Task: estimate the DSH result for Rb2HgTe (space group Fm-3m).
Answer: computed band gap 2.9 eV

Q: What does HSE give for tetragonal InMnP (space group P4/nmm, #129)?
A: The lowest optical phonon at the zone centre (negative if imaginary) is 94.05 cm⁻¹.

Q: What does SevenNet-0 (machine-learned potential) give for tetragonal HfZrMoRh (space group P4mm, #99) (remark: without LO-TO splitting)?
A: The top optical phonon is 168 cm⁻¹.

Q: What does PET-MAD-S 1.6 (machine-learned potential) give for Mg2SiGeO6 (space group C2/m)?
A: The bulk modulus is 201 GPa.

Task: estimate the r²SCAN result for Sr3SbBr3 (space group Pm-3m).
Answer: energy of formation -2.1 eV per atom

Task: estimate the HSE result for orthorhombic Ag3P (space group Pmmn, #59).
Answer: density of states within about 0.2 eV of the Fermi level 0.108 states/eV per atom

Task: estimate the rVV10 result for In2Ga2S3Se (space group Cm) (+2% biaxial strain in the (100) plane).
Answer: volume 26 Å³ per atom

Q: What does DFT-LDA give for MgPb3Sn2Se6 (space group P3m1) (+3.6% shear strain between [11-20] and [1-100])?
A: The computed band gap is 0.0 eV.